{"compound": "Rb2SrSn2Se4", "space_group": "C2/m", "method": "HSE", "formation energy from the elements [eV per atom]": -1.15}
{"compound": "Mg2LaBiO6", "space_group": "R3", "method": "GGA-PBEsol", "bulk modulus K [GPa]": 109}
{"compound": "Hf2FeN", "space_group": "R-3m", "method": "MACE-MPA-0 (machine-learned potential)", "bulk modulus K [GPa]": 125}
{"compound": "Sc2NbVO8", "space_group": "Amm2", "method": "DD-RSH-CAM", "theoretical Eg^dir [eV]": 6.361}